Calculated properties

Calculations on in-plane Cl_Se + V_Se pair in a suspended 2H-WSe₂ monolayer with dielectric-dependent range-separated hybrid r2SCAN (remark: such values missed their lab check) yield a (+1/0) charge transition level above the VBM of 1.05 eV, a (+1/0) charge transition level below the CBM of 1.52 eV, a (+1/0) charge transition level relative to the vacuum level of -4.71 eV, a (0/−1) charge transition level above the VBM of 2.02 eV, a (0/−1) charge transition level below the CBM of 0.56 eV and a (0/-1) charge transition level relative to the vacuum level of -3.75 eV.
Calculations on the reaction Si-O + H2O → Si-OH + H-O of one molecule with one Si-O bond in amorphous Y2Si2O7 (at one 1.62 Å bond picked for a low transition state, with the attacked Si bonded to 4 O, and the leaving O to 1 Si and 2 Y at angles of 94° and 126° to the bond) with transition-state theory on r2SCAN+rVV10 (remark: not checked against measurements; a learned potential made the glass; other bonds change too; the search is unsure in glasses with a metal; includes the molecule's move from another atom, where it may react more easily; the attacked bond doesn't fully break; no tunnelling or back reaction) yield a log10 of the reaction rate constant k in s⁻¹ at 400 °C, starting from the molecular precursor state beside the bond of 2.7 and a log10 of the reaction rate constant k in s⁻¹ at 900 °C, starting from the molecular precursor state beside the bond of 7.0.
Calculations on an additional C atom in a-TaN (mean over cells, without zero-point energy) with r2SCAN (remark: not checked against measurements; leaves out a cell with no converged saddle; for H in metallic glasses such barriers are mostly above the measured ones; a learned potential made the glass) yield an activation energy of permeation (per atom, from diamond) of 3.42 eV.
With ωB97M-V//r2SCAN+rVV10, we obtain for atomic F adsorbed on α-cristobalite SiO2(101) with 4.9 NH2 per nm² (coverage 0.61 per nm², reacted: HF (with H from the surface, unbound)) (remark: not checked against measurements; the surface is metastable, as it has a lower form; other products may be lower) an E_ads for reactive adsorption from the gas phase (negative if exothermic) of -1.54 eV.
Calculations on wurtzite ZnO alloyed with Be at 41.7% of the cation sites (stress-free, one quasi-random Zn28Be20O48 cell, single domain) with HSE06 (remark: the same calculation in r2SCAN+rVV10 missed its lab check) yield a piezoelectric strain coefficient d33 of 4.2 pm/V, a piezoelectric strain coefficient d31 of -2.4 pm/V, a piezoelectric strain coefficient d15 of -3.4 pm/V and a d33,f of a substrate-clamped film along the c axis of 2.19 pm/V.
With r2SCAN, we obtain for amorphous InGaZnO₄ with one O atom replaced by Cl (at an O site originally bonded to Ga at 1.86 Å, Zn at 1.97 Å, In at 2.21 Å, Fermi level at the conduction band minimum, against ½Cl2 and ½O2) (remark: a learned potential made the glass; not checked against measurements; one site in one model; in a larger cell the conduction band may take its electrons; includes a lasting rearrangement of the glass) a formation energy in charge state -1 of 3.48 eV.
Calculations on the reaction O-H* + Hf(NMe2)4 → O-Hf(NMe2)3* + HNMe2 (Hf(NMe2)4 = tetrakis(dimethylamido)hafnium) at a full inhibitor layer of pyridine (bound by pyridine + H* → C5H6N*; 1.4 per nm²), less one molecule per cell, on amorphous TiO2 with 4.1 OH per nm² (1.46 nm² cell, gas at 10 Pa) with transition-state theory on r2SCAN+rVV10 (remark: not checked against measurements; from a constrained structure, not a true saddle; one patch of a glass that a learned potential made; with estimated vibrations) yield an Arrhenius activation energy Ea with the adsorbed state as initial state, T = 250 °C of 0.08 eV, a log10 of the first-order pre-exponential factor for reaction of the adsorbed species in s⁻¹ at 250 °C of 13.1, a base-10 logarithm of the unimolecular rate constant from the adsorbed state in s⁻¹ at 250 °C of 12.3, a log10(k_−1/s⁻¹) for the reverse step at 250 °C of 3.1 and a log10 of the reaction probability at 250 °C of 0.0.
Calculations on NbRh (Pmma) with TASK (remark: not checked against measurements; the lattice has imaginary phonons at 295 K in one or more functionals) yield a ballistic-limit conductance per cross-sectional area, current crossing the (111) plane of 1.03 ×10¹⁵ S/m² and a mean ballistic G/A, averaged over all planes of 0.923 ×10¹⁵ S/m².
Calculations on interstitial H (charge -1; 0.5 Å into the amorphous SiO2 from the interface; nearest its centre are H at 0.0 Å, Hf at 1.8 Å and O at 2.5 Å) in a stack of amorphous SiO₂ capped with amorphous HfO₂ with PBEsol on HSE06 geometries (remark: atoms' shifts narrowly missed their lab check; one small model of the interface; includes a wider rearrangement of the stack) yield a defect-induced O 1s BE shift in the initial-state approximation (one atom, 3.5 Å from the defect center) of 0.02 eV, a defect-induced Si 2p BE shift in the initial-state approximation (one atom, 3.6 Å from the defect center) of -0.18 eV and a defect-induced O 1s BE shift in the initial-state approximation (one atom, 3.6 Å from the defect center) of -0.17 eV.
Calculations on vacancy-mediated zinc diffusion in HfN (Fm3̄m) (on N's site, paired with a vacancy of N, rich limits set by the pure elements or spontaneous vacancies, ignoring other compounds) with PBEsol on r2SCAN geometries (remark: the same calculation in r2SCAN missed its lab check; diffusion in real samples may be far faster) yield an activation energy of diffusion with equilibrium vacancies, Hf-rich of 3.27 eV and an activation energy of diffusion with equilibrium vacancies, N-rich of 5.17 eV.
With r2SCAN, we obtain for an O atom (bonded to 2 In and 2 Zn; 3.70 Å from the defect) at interstitial H (charge -1; as H on metal; nearest metals In at 1.9 Å, In at 1.9 Å, Zn at 3.5 Å, Zn at 3.5 Å and In at 3.6 Å) in amorphous In-Ga-Zn oxide (In:Ga:Zn = 4:2:3) (remark: not checked against measurements; a learned potential made the glass; usually not the lowest form at this charge; includes a lasting rearrangement of the glass; without the cell's charged background, about 0.2 eV higher per unit of positive charge; with the core hole its sign may differ) an initial-state O 1s core-level shift (CLS) from the mean O binding energy in the defect-free film of 0.11 eV and an initial-state oxygen 1s core-electron binding energy minus that of the same atom without the defect of -0.24 eV.
Calculations on the reaction OH(surface) + HBr(g) → Br(surface) + H2O(g) on Br-substituted hydroxylated α-Al₂O₃(0001), initially 15.3 bridging OH per nm², with 0.7 per nm² of them replaced by Br (1.37 nm² cell) with r2SCAN+rVV10 (remark: not checked against measurements) yield an integral reaction energy at this coverage, averaged from zero coverage of 0.34 eV.
Calculations on an O vacancy near the interface of amorphous Al2O3 on bixbyite In2O3(001) (4.8 Å into the bixbyite In2O3 from interface 2, total charge +1, reaction: H in the O vacancy → the vacancy + H on a nearby anion) with r2SCAN (remark: one path at one site in one model; only H's modes are counted; not checked against measurements) yield a ZPE correction to the forward barrier (H) of -0.028 eV, a ΔZPE of the forward barrier for D of -0.020 eV, a zero-point vibrational energy correction to the reverse activation barrier, ordinary hydrogen (¹H) of -0.161 eV, a ΔE_ZPE,rev (D) of -0.114 eV, a zero-point energy contribution to ΔE of reaction, with hydrogen of 0.133 eV and a zero-point energy correction to the reaction energy, with deuterium of 0.094 eV.
With ωB97X-V, we obtain for the transition state of the gas-phase reaction RuO4 + Si(NH2)(OSiH3)3 → RuO3(OSi(OSiH3)3)(NH2) (singlet path, step 2 of 2; second reactant: a molecular model of an amino group on oxide; surface modeled: silicon oxynitride) a Si–N distance (bond broken in the reaction) of 2.22 Å, a Mayer bond index of the Si-N bond that the reaction cleaves of 0.39, a distance between the Ru and N atoms that become bonded in the reaction of 2.03 Å, a MBO of the Ru–N bond that forms in the reaction of 0.91, a distance between the Si and O atoms that become bonded in the reaction of 1.68 Å and a MBO of the Si–O bond that forms in the reaction of 0.96.
With RPBE on rescaled rev-vdW-DF2 geometries, we obtain for Ni_Al in Al₃Sc(111) (Al/Sc-terminated, site depth 2.5 Å) (remark: the same calculation in rev-vdW-DF2 missed its lab check on pure metals) a formation energy of substitutional Ni with respect to elemental solid Al and ferromagnetic bulk Ni of 0.15 eV and an E_segr from a like site at 4.9 Å depth to this site (negative if exothermic) of 0.18 eV.
With r2SCAN+rVV10, we obtain for SiH3(NiPr2) adsorbed on θ-TaN(0001), with a full layer of NH in the places of the next N (coverage 1.12 per nm², intact) (remark: an idealized termination) an adsorbate net charge from Bader analysis of -0.01 e and a work function change upon adsorption of 0.48 eV.
Calculations on a pair of neutral Mn and Cs atoms in vacuum (lowest electronic state found, relative to the separate atoms) with scalar-relativistic ωB97M-V (remark: not checked against measurements) yield a potential energy of interaction with the atoms 0.7 Å apart of 658.8 eV, a potential energy of interaction with the atoms 0.8 Å apart of 412.3 eV, a potential energy of interaction with the atoms 0.9 Å apart of 260.8 eV, a potential energy of interaction with the atoms 1 Å apart of 164.1 eV, a potential energy of interaction with the atoms 1.1 Å apart of 106.8 eV and a potential energy of interaction with the atoms 1.2 Å apart of 71.83 eV.
With rev-vdW-DF2, we obtain for I adatom overlayer on Si/Ti-terminated Ti₅Si₃(0001) (1.44 nm² cell) (remark: not checked against measurements) a mean reaction energy per adsorbate for forming the adlayer from I2(g), at 2.1 nm⁻² of -2.97 eV, a mean reaction energy per adsorbate for forming the adlayer from I2(g), at 4.2 nm⁻² of -2.10 eV, a mean reaction energy per adsorbate for forming the adlayer from I2(g), at 6.3 nm⁻² of -1.75 eV, a mean reaction energy per adsorbate for forming the adlayer from I2(g), at 7.6 nm⁻² of -1.50 eV and a mean reaction energy per adsorbate for forming the adlayer from I2(g), at 9.0 nm⁻² of -1.22 eV.
With r2SCAN+rVV10, we obtain for pseudomorphic Ir/Re(0001) (2 monolayers) a vacuum level relative to the Fermi level of 5.78 eV, a nearest-neighbour distance between first-layer atoms and substrate Re atoms of 2.66 Å, a q_Bader per atom (first layer) of -0.17 e, a layer-resolved Hirshfeld spin moment per atom of the top layer, absolute value of 0.32 μB and a top-layer εd relative to EF of -2.10 eV.
With HSE06, we obtain for wurtzite GaN with Er on 25% of the cation sites (stress-free, one quasi-random Ga36Er12N48 cell, single domain) (remark: the same calculation in r2SCAN+rVV10 missed its lab check) a piezoelectric strain coefficient d33 of 9.9 pm/V, a piezoelectric strain coefficient d31 of -4.3 pm/V, a piezoelectric strain coefficient d15 of -4.0 pm/V and a d33,f of a substrate-clamped film along the c axis of 6.05 pm/V.
Calculations on an O atom (bonded to 3 Hf at 2.00 to 2.08 Å; 3.1 Å from the defect's centre; 4.4 Å into the monoclinic HfO2(010) from the electrode's outer plane) at interstitial O (1.7 Å into the monoclinic HfO2(010) from the electrode's outer plane) in a stack of monoclinic HfO2(010) between TiN(001) electrodes with 3.7 more O per nm² with PBEsol ΔSCF on r2SCAN geometries (remark: atoms' shifts narrowly missed their lab check; one small model of the interface; includes a wider rearrangement of the stack) yield an O 1s core-level shift relative to the same atom in the defect-free structure of 0.28 eV, an initial-state component of the O 1s CLS vs. the same atom in the defect-free cell of 0.18 eV and a screening part of the defect-induced O 1s core-level shift (same atom, with vs. without the defect) of 0.10 eV.
Calculations on the O atom (of those within 4 Å) whose 1s level changes most at an O vacancy (charge 0) in amorphous In-Ga-Zn oxide (In:Ga:Zn = 5:1:3) with LAK on r2SCAN geometries (remark: such values missed their lab check; a learned potential made the glass; some sites may ionize in a larger cell; some sites aren't minima in HSE06) yield a mean absolute ¹⁷O NQCC (C_Q) of 15 oxygen sites of 3.71 MHz, a ¹⁷O NMR quadrupolar coupling magnitude abs(C_Q), lowest of 15 sites of 1.77 MHz, a maximum magnitude of the ¹⁷O quadrupolar coupling constant C_Q over 15 sites of 5.84 MHz and a 1σ dispersion in the magnitude of C_Q (e²qQ/h) for ¹⁷O over 15 sites of 1.09 MHz.
Calculations on the reaction Ru(cymene)(chd)* → Ru(cyclo[C(C(CH3)2)CHCHC(CH3)CHCH])(chd)* + H* on Ru(10-11) (chd: 1,3-cyclohexadiene, cymene: p-cymene) with RPBE//rev-vdW-DF2 (remark: this method puts whole depositions too far uphill) yield an energy of reaction with all species adsorbed separately of -1.73 eV.
Calculations on the reaction O-H* + MoO2Cl2 → O-MoO2Cl* + HCl on 4H-SiC(0001) with 1 ML of OH (one atop each surface Si) (0.98 nm² cell, gas at 10 Pa) with transition-state theory on HSE06-D3(BJ)//r2SCAN+rVV10 (remark: r2SCAN+rVV10 missed its lab check on sticking probabilities; a higher saddle may lie on the way; a lower path may exist; on the hexagonally stacked one of this polytype's two terraces) yield a log₁₀ of the net reaction rate per surface site (s⁻¹) at 150 °C, side reactions ignored of -3.4, a log₁₀ of the net reaction rate per surface site (s⁻¹) at 250 °C, side reactions ignored of -3.2, a log₁₀ of the net reaction rate per surface site (s⁻¹) at 350 °C, side reactions ignored of -3.0 and a log₁₀ of the net reaction rate per surface site (s⁻¹) at 450 °C, side reactions ignored of -2.9.